Calculated properties

(20-23)-oriented chromium diboride surface in P63/mmc, No. 194, no spin / r2SCAN / work function: 4.33 eV [expt.: CrB2 (P6/mmm): work function 3.18 eV]
(11-23)-oriented Re2TaTi surface in R-3m, No. 166 / PBEsol / work function: 4.30 eV
(3 1 0)-oriented InY2Si2 surface in P4/mbm, No. 127 / r2SCAN / work function: 3.53 eV
(1 1 2)-oriented Ni13Co2 surface in P-1, No. 2 / r2SCAN / work function: 4.92 eV
(10-10)-oriented titanium tin carbide MAX phase surface / PBEsol / work function: 3.99 eV
(2 1 1)-oriented Zn3Ni3Ge4 surface in Im-3m, No. 229, no spin / r2SCAN / work function: 4.54 eV
Nb6IrAl in Pm-3, (201) surface / r2SCAN / work function: 4.13 eV
(1 0 -1)-oriented HgGeSe surface in P21/m, No. 11 / r²SCAN+rVV10 / work function: 4.38 eV
(0 0 1)-oriented W2TaSi6 surface in C222, No. 21 / r2SCAN / work function: 4.46 eV
(10-11)-oriented InPt3Ca2 surface in R-3m, No. 166 / PBEsol / work function: 3.12 eV
(2 1 0)-oriented Sn2GaTa5 surface in I4/mcm, No. 140 / r2SCAN / work function: 4.23 eV
(10-10)-oriented Ti5Si3C surface in P63/mcm, No. 193 / r2SCAN / work function: 4.57 eV